First-principles data

r²SCAN+rVV10 predicts that P-1 Ca2V2O7(101) on Pca21 ZrO2(100), fit 2 has a work of separation of 1.12 J m-2, a shortest interatomic distance across the interface of 1.94 Å and an interface dipole Δ of -1.08 eV.

r²SCAN+rVV10 gives NdN(100) with an InGaAs2(001) [zincblende (100)] overlayer a work of separation of 1.11 J m-2, a shortest interatomic distance across the interface of 1.96 Å and an interface dipole Δ of 1.95 eV.

r²SCAN+rVV10 gives MoSe2(0001) with a NiSi2(111) overlayer (remark: this method failed a lab check: work of separation) a work of separation of 0.392 J m-2.

r²SCAN+rVV10 predicts that Ta2Te3 (2L) has a normal stiffness per unit area of 65.0 GPa/nm, a shear stiffness of 17.2 GPa/nm and a vertical distance between the layers' facing surface atoms of 2.42 Å.

r²SCAN+rVV10 predicts that t-ZrO2(001) with a Lu(10-10) overlayer, lattice match 2 has a shortest interatomic distance across the interface of 2.01 Å and an interface dipole Δ of -0.628 eV.

r²SCAN+rVV10 predicts that F-43m LiZnP(110) on Fm-3m CaO(100) has a work of separation of 0.729 J m-2, a shortest interatomic distance across the interface of 1.86 Å and an interface dipole Δ of 1.63 eV.

r²SCAN+rVV10 predicts that BaCl2(100) with a Mo2N(001) overlayer (remark: this method failed a lab check: work of separation) has a work of separation of 0.635 J m-2.

r²SCAN+rVV10 gives I41/amd Sn(100) on Pnma NiSi(111) a work of separation of 2.33 J m-2, a shortest interatomic distance across the interface of 2.51 Å and a contact potential difference of -0.418 eV.

r²SCAN predicts that TaNbO2N2 (C2/m) has a V/N of 13.5 Å3/atom.

r²SCAN+rVV10 predicts that Ag3PO4(100) with a TiN(100) overlayer (remark: this method failed a lab check: work of separation) has a work of separation of 1.93 J m-2.

r²SCAN predicts that bcc copper has a formation energy per atom of 0.04 eV atom⁻¹.

r²SCAN+rVV10 gives cubic GeTe(100) with a MoO3(100) overlayer a work of separation of 0.473 J m-2, a shortest interatomic distance across the interface of 1.89 Å and an interface dipole Δ of 2.24 eV.

r²SCAN+rVV10 predicts that Si(110) with a KCuO2(110) overlayer has a work of separation of 2.19 J m-2, a shortest interatomic distance across the interface of 1.59 Å and an interface dipole Δ of -2.21 eV.

r²SCAN+rVV10 predicts that zinc-blende BN(110) with a cubic CdS(110) overlayer has a work of separation of 0.262 J m-2, a shortest interatomic distance across the interface of 2.11 Å and an interface dipole Δ of -0.458 eV.

r²SCAN with HSE06 band edges gives Mo3Si in contact with GaAs(110) (remark: this method failed a lab check: a barrier's change between two contacts on one III–V crystal; this method failed a lab check: a barrier's change between two nitrides or other such compounds on Si or Ge) an n-type SBH of 0.634 eV and a p-type SBH of 0.591 eV.

r²SCAN+rVV10 gives rhombohedral GeTe(11-20) with a Sb2Te(0001) overlayer (remark: this method failed a lab check: work of separation) a work of separation of 0.334 J m-2.

r²SCAN gives La3Mg7Ga4 (C2/m) a first-step mass gain due to Mg uptake of 15.4 %.

r²SCAN+rVV10 predicts that Imm2 Cu2SnTe3(010) on F-43m InAs(110) has a shortest interatomic distance across the interface of 2.35 Å and an interface dipole Δ of -0.299 eV.

r²SCAN+rVV10 with HSE06 band edges predicts that P4/mmm MnAl(001) on Fm-3m Na2O(111) (remark: this method failed a lab check: a barrier's change between two metals on one substrate) has an n-type SBH of 2.09 eV and a p-type SBH of 1.50 eV.

r²SCAN+rVV10 predicts that Cmmm Nb5B6(010) on Cmcm VB(001) has a work of separation of 4.65 J m-2, a shortest interatomic distance across the interface of 2.17 Å and a contact potential difference of 0.301 eV.

r²SCAN+rVV10 predicts that NdS2(100) with a NdTe(100) overlayer (remark: this method failed a lab check: work of separation) has a work of separation of 0.683 J m-2.

r²SCAN+rVV10 with HSE06 band edges gives a Ba3V2O8(01-12)/PdS2(001) junction a VBM of Ba3V2O8 relative to PdS2 of -1.81 eV and a CBM of Ba3V2O8 relative to PdS2 of 2.63 eV.

r²SCAN+rVV10 gives WSe2(0001) with a LaSb(100) overlayer (remark: this method failed a lab check: work of separation) a work of separation of 0.411 J m-2.

r²SCAN+rVV10 gives SnSe(100) (Pnma) with a GaAs(111)B overlayer a work of separation of 0.554 J m-2, a shortest interatomic distance across the interface of 2.34 Å and an interface dipole Δ of 0.605 eV.